First-principles data

Formula & Functional & Remark & Formation energy relative to CH$_4$(g), NH$_3$(g) and H$_2$(g) [eV] \\
\hline
CCN adsorbed on Ir(211) & optB88-vdW//rev-vdW-DF2 & the same calculation in rev-vdW-DF2 missed its lab check & 3.46 \\